{"compound": "TaV2W3C3", "space_group": "P3m1", "method": "WC", "near-Fermi-level density of states (DOS, window half-width ≈ 0.2 eV) [states/eV per atom]": 0.406}
{"compound": "Hf2ZrNbN4", "space_group": "P4mm", "method": "HSE06 hybrid DFT", "near-Fermi-level density of states (DOS, window half-width ≈ 0.2 eV) [states/eV per atom]": 0.322}
{"compound": "Ag3InSb2", "space_group": "I4/mmm", "method": "TM", "remark": "doubtful", "near-Fermi-level density of states (DOS, window half-width ≈ 0.2 eV) [states/eV per atom]": 0.378}
{"compound": "MgYScPt2", "space_group": "I-4m2", "system": "+1.5% biaxial strain in the (001) plane", "method": "optB88-vdW", "near-Fermi-level density of states (DOS, window half-width ≈ 0.2 eV) [states/eV per atom]": 0.752}
{"compound": "CoAlGe", "space_group": "P4/nmm", "system": "+2% biaxial strain parallel to (110), zero out-of-plane strain", "method": "r2SCAN meta-GGA", "near-Fermi-level density of states (DOS, window half-width ≈ 0.2 eV) [states/eV per atom]": 0.340, "near-EF spin polarization [%]": 14.48, "max. atomic spin moment ms [μ_B]": 0.705, "strain energy [meV atom⁻¹]": 11.46, "mean biaxial stress (tension positive) [GPa]": 6.169}
{"compound": "Y3Au2Ga", "space_group": "P4/mmm", "method": "HSE06 hybrid DFT", "near-Fermi-level density of states (DOS, window half-width ≈ 0.2 eV) [states/eV per atom]": 0.435, "isotropic shear modulus μ (Hill approximation) [GPa]": 39.21, "Hill-averaged Young's modulus [GPa]": 101.0, "elastic tensor component C11 [GPa]": 121.0, "elastic tensor component C12 [GPa]": 58.29, "elastic tensor component C13 [GPa]": 57.98}
{"compound": "Sr2Au", "space_group": "Pnnm", "method": "HSE06 hybrid DFT", "near-Fermi-level density of states (DOS, window half-width ≈ 0.2 eV) [states/eV per atom]": 0.550}
{"compound": "PtRu3", "space_group": "Pm-3m", "method": "r2SCAN meta-GGA", "near-Fermi-level density of states (DOS, window half-width ≈ 0.2 eV) [states/eV per atom]": 0.972, "average band velocity magnitude at EF [10⁵ m/s]": 6.295}
{"compound": "Ag2ScPd2", "space_group": "C2/m", "method": "DFT (PBEsol)", "near-Fermi-level density of states (DOS, window half-width ≈ 0.2 eV) [states/eV per atom]": 0.509, "isotropic shear modulus μ (Hill approximation) [GPa]": 43.93, "Hill-averaged Young's modulus [GPa]": 119.2, "orientationally averaged unscreened plasma frequency [eV]": 4.792, "bulk resistivity × MFP, directional mean [10⁻¹⁶ Ω m²]": 11.98, "VRH Poisson's ratio": 0.356}
{"compound": "MoAs2", "space_group": "C2/m", "system": "+2.25% shear strain between [001] and [010]", "method": "DFT (PBEsol)", "near-Fermi-level density of states (DOS, window half-width ≈ 0.2 eV) [states/eV per atom]": 0.346, "strain energy [meV atom⁻¹]": 1.986, "τ [GPa]": 1.724}
{"compound": "SrCuP", "space_group": "P-6m2", "method": "DFT-LDA", "near-Fermi-level density of states (DOS, window half-width ≈ 0.2 eV) [states/eV per atom]": 0.274, "average band velocity magnitude at EF [10⁵ m/s]": 3.412}
{"compound": "RhGeO4", "space_group": "Cmmm", "system": "uniaxial strain ∥ [010]: +2%", "method": "vdW-DF3-opt1", "near-Fermi-level density of states (DOS, window half-width ≈ 0.2 eV) [states/eV per atom]": 0.509, "strain energy [meV atom⁻¹]": 6.294, "σ_uniaxial (tensile > 0) [GPa]": 9.650}
{"compound": "TiAg5", "space_group": "P4/mmm", "system": "keeping the ZrAg5 lattice", "method": "DFT (PBEsol)", "near-Fermi-level density of states (DOS, window half-width ≈ 0.2 eV) [states/eV per atom]": 0.644, "near-EF spin polarization [%]": -2.61, "max. atomic spin moment ms [μ_B]": 0.688, "orientationally averaged unscreened plasma frequency [eV]": 5.134, "basal-plane Drude plasma energy ħω_p [eV]": 5.423, "c-axis Drude plasma frequency [eV]": 4.499}
{"compound": "SrRhGa", "space_group": "P4/nmm", "system": "ε_biax = -0.75% in the (001) plane", "method": "HSE06 hybrid DFT", "near-Fermi-level density of states (DOS, window half-width ≈ 0.2 eV) [states/eV per atom]": 0.170, "strain energy [meV atom⁻¹]": 1.273, "mean biaxial stress (tension positive) [GPa]": -0.894}
{"compound": "TiPtAg", "space_group": "P4/nmm", "method": "r2SCAN+SOC", "near-Fermi-level density of states (DOS, window half-width ≈ 0.2 eV) [states/eV per atom]": 0.418}
{"compound": "Cd4BiTeSBr", "space_group": "I-4m2", "method": "rVV10", "near-Fermi-level density of states (DOS, window half-width ≈ 0.2 eV) [states/eV per atom]": 0.385}